Compound	Symmetry	System	Method	Remark	EA [eV]
CuSn2GaO4	C2/m, monoclinic	(100) surface plane, 11.3 Å thick	r²SCAN	-	3.27
Ga2AsBi	I-42d, tetragonal	(110) surface plane, 19.1 Å thick	GGA-PBEsol	-	4.21
ordered SnS0.5Se1.5	R-3m, rhombohedral	freestanding sheet, 2 monolayers	MS-B86bl	-	5.21
In2GaAs2Sb	I-4m2, tetragonal	(100) surface plane, 4.3 Å thick	HSEsol	-	3.90
ordered SnS1.5Se0.5	Cm, monoclinic	freestanding sheet, layer count 1	r²SCAN+D3(BJ)	doubtful	5.29
Fr2Se3	Cmc21, orthorhombic	(110) surface plane, 13.0 Å thick	GGA-PBEsol	-	2.77
potassium hexafluoronickelate (K2NiF6)	Fm-3m, cubic	(111) surface plane, 14.0 Å thick	r²SCAN+rVV10	-	5.63
Ti2Pt2InBi	I-42d	(110) surface, 4.4 Å film	r²SCAN	-	4.13
Sn4GeS5Se5	-	neutral S-site vacancy (site 2 of 5) in a sheet, calculated in a cell of 30 atoms	GGA-PBEsol	doubtful	5.22
Ti2IrO5	C2/m, monoclinic	(001) surface plane, 9.7 Å thick	r²SCAN	-	3.60
ferruccite (NaBF4)	Cmcm	(100) surface, 6.8 Å film	GGA-PBEsol	-	1.53
Cu2SiSe3	Imm2, orthorhombic	(010) surface plane, 11.5 Å thick	r²SCAN	-	4.42
ordered Ga0.8Al0.2Sb	I-4m2, tetragonal	(100) surface plane, 8.7 Å thick	GGA-PBEsol	-	4.08
CaFeO2Cl	C2/m	(100) surface, 18.7 Å film	HSE	not the ground state	4.72
ordered GeSe0.25Te0.75	P2/c, monoclinic	(110) surface plane, 10.4 Å thick	GGA-PBEsol	doubtful: the cells may differ in a second way, such as a distortion that only some of them made, so their differences needn't come from the stated change	3.76
HgZn4S2Te3	R3m, rhombohedral	(11-20) surface plane, 4.1 Å thick	r²SCAN+rVV10	-	3.21